We ran r2SCAN+rVV10 on N substituting for O (6-fold site) in Fr3MnO4 [Imm2] (1 in 16) and found that its net spin moment of the cell is 7 μB and its largest spin moment on one atom is 1.555 μB.